Simulation summary

## aqueous cleavage of the Si-Si bond of SiH(NH2)2-SiH3 (a cluster model of silicon-rich nitride) by F⁻, 3 additional explicit water molecules, 1 M etchant, associative mechanism
PBE0-D3(BJ)/SMD//B3LYP-D4 results
remark: this method missed its lab check; the change with temperature is unreliable
log10 of the Eyring rate per bond in s⁻¹ (80 °C, 1 mol/L of etchant): 2.6

## reaction of HF with InF₂(H₂O)–NHIn(OH)₂(H₂O) (model compound for InN) that cleaves the In–N linkage in aqueous solution, 3 extra explicit H2O, [etchant] = 1 M, incoming ligand coordinates to the metal first
ωB97M-V/C-PCM//B3LYP-D4 results
remark: this method missed its lab check; the change with temperature is unreliable; the metal has fewer neighbors than in many solids, so may react far more easily than its film; the metal may hold too few waters; ωB97M-V's barriers on metals are below measured ones; forms with a further bridge, which can be much lower, were left out
log10 of the Eyring rate per bond in s⁻¹ (80 °C, 1 mol/L of etchant): 0.9

## reaction of HCl with Al(OH)₂(H₂O)–NH₂ (model compound for AlN) that cleaves the Al–N linkage in aqueous solution, extra explicit H2O: 3, etchant: 1 mol/L, preassociated, pathway: metal binds incoming ligand first
r2SCAN-D4/SMD//B3LYP-D4 results
remark: this method missed its lab check; the change with temperature is unreliable; the metal has fewer neighbors than in many solids, so may react far more easily than its film; the metal may hold too few waters; ωB97M-V's barriers on metals are below measured ones
log10 of the Eyring rate per bond in s⁻¹ (80 °C, 1 mol/L of preassociated etchant): 6.3

## reaction of Si(NH₂)F₂-NHSiH₃ (cluster model of silicon nitride) with HO₂⁻ in water that cleaves the Si-N bond of the cluster while leaving the O-O bond of HO₂⁻ intact, 3 additional explicit water molecules, 1 M etchant, associative mechanism
DLPNO-CCSD(T)/CBS//B3LYP-D4 plus ωB97M-V/SMD solvation results
remark: this method missed its lab check; the change with temperature is unreliable; ωB97M-V's Si-N barriers are far below those from measured etch rates
log10 of the Eyring rate per bond in s⁻¹ (80 °C, 1 mol/L of etchant): 6.2

## aqueous oxidation of the Ge-Ge bond of GeH2-Ge on an edge of a ten-atom cage cut from germanium and capped with H, as on a (100) face (a cluster model of germanium) by H2O2, 3 additional explicit water molecules, 1 M etchant, single-step oxidation
r2SCAN-D4/SMD//B3LYP-D4 results
remark: this method missed its lab check; the change with temperature is unreliable; B3LYP-D4 and ωB97M-V disagree, so the saddle may be misplaced; ωB97M-V's barriers for Ge and SiGe are far above those from measured etch rates
log10 of the Eyring rate per bond in s⁻¹ (80 °C, 1 mol/L of etchant): -4.1

## Si–Ge scission in SiGe by F⁻(aq) with NH₄⁺(aq) (cluster model: SiH₃-GeH₃), with 3 extra water molecules treated explicitly, 1 mol L⁻¹ preassembled etchant, via an associative pathway
LC-ωPBE-D3(BJ)/SMD//B3LYP-D4 results
remark: this method missed its lab check; the change with temperature is unreliable; ωB97M-V's barriers for Ge and SiGe are far above those from measured etch rates
log10 of the Eyring rate per bond in s⁻¹ (80 °C, 1 mol/L of preassociated etchant): -1.9

## the aqueous oxidation of the Si-Si bond of SiH3-SiH3 (a cluster model of silicon) by HO2⁻, 2 further explicit waters, etchant at 1 mol/L, multistep oxidation
LC-ωPBE-D3(BJ)/SMD//B3LYP-D4 results
remark: this method missed its lab check; the change with temperature is unreliable
log10 of the Eyring rate per bond in s⁻¹ (80 °C, 1 mol/L of etchant): -1.1

## oxidative attack of aqueous H₂O₂, together with HCl, on the Si–Ge bond of the SiGe model cluster SiH₂(OH)-GeH₃, 3 extra explicit H2O, preassociated etchant at 1 mol/L, multistep oxidation
LC-ωPBE-D3(BJ)/SMD//B3LYP-D4 results
remark: this method missed its lab check; the change with temperature is unreliable; ωB97M-V's barriers for Ge and SiGe are far above those from measured etch rates
log10 of the Eyring rate per bond in s⁻¹ (80 °C, 1 mol/L of preassociated etchant): -4.0

## Ti-O hydrolysis step in acidic wet etching of TiO₂ (modeled by the Ti(OH)₂F-OTi(OH)₃ cluster) with aqueous H₃O⁺, reactants plus 3 explicit H2O, etchant conc. 1 M, hydrolysis route
ωB97M-V/C-PCM//B3LYP-D4 results
remark: this method missed its lab check; the change with temperature is unreliable; the metal has fewer neighbors than in many solids, so may react far more easily than its film; the metal may hold too few waters; ωB97M-V's barriers on metals are below measured ones; forms with a further bridge, which can be much lower, were left out
log10 of the Eyring rate per bond in s⁻¹ (80 °C, 1 mol/L of etchant): 4.2

## aqueous cleavage of the Si-O bond of Si(OH)2-O in the ring Si(OH)2O(SiH2O)4 (a cluster model of SiO2) by HF with H3PO4, with 3 extra water molecules treated explicitly, 1 mol L⁻¹ preassembled etchant, via an associative pathway
ωB97M-V/C-PCM//B3LYP-D4 results
remark: this method missed its lab check; the change with temperature is unreliable
log10 of the Eyring rate per bond in s⁻¹ (80 °C, 1 mol/L of preassociated etchant): 4.2
log10 of the Eyring rate per bond in s⁻¹ (160 °C, 1 mol/L of preassociated etchant): 3.7

## Si-Ge hydrolysis step in acidic wet etching of SiGe (modeled by the Si(GeH₃)₂(OH)-GeH₃ cluster) with aqueous H₃O⁺, 3 more waters included explicitly, 1 mol dm⁻³ etchant, proceeds directly with no adduct
LC-ωPBE-D3(BJ)/SMD//B3LYP-D4 results
remark: this method missed its lab check; the change with temperature is unreliable; probably too high, as the hydronium must stay beside the bond; ωB97M-V's barriers for Ge and SiGe are far above those from measured etch rates
log10 of the Eyring rate per bond in s⁻¹ (80 °C, 1 mol/L of etchant): -12.0
log10 of the Eyring rate per bond in s⁻¹ (160 °C, 1 mol/L of etchant): -9.5

## the aqueous cleavage of the Ge-Ge bond of GeH2(GeH3)-GeH3 (a cluster model of germanium) by HF2⁻, 6 further explicit waters, etchant at 1 mol/L, direct path with no adduct
PBE0-D3(BJ)/SMD//B3LYP-D4 results
remark: this method missed its lab check; the change with temperature is unreliable; rough, as its top isn't a saddle; ωB97M-V's barriers for Ge and SiGe are far above those from measured etch rates
log10 of the Eyring rate per bond in s⁻¹ (80 °C, 1 mol/L of etchant): -11.6